Simulation summary

At the PET-OMat-S (machine-learned potential) level, a vanadium-on-platinum substitution in pyrite-type N2Pt (site fraction 1/8) shows a substitution energy of -1.32 eV.
According to HSE, the Zr_Ir defect in Ge4Ir (P3_121, no. 152) (site fraction 1/6) has a density of states within about 0.4 eV of the Fermi level of 0.247 states/eV per atom.
At the DFT-LDA level, Ag3Cu2(110) surface (I4/mmm, no. 139) (d_slab = 7.9 Å) shows a theoretical band gap of 0.00 eV.
According to HSE, ordered Ba0.5Sr0.5Ge(010) surface (Pmc2_1, no. 26) (d_slab = 12.5 Å) has a theoretical band gap of 0.00 eV.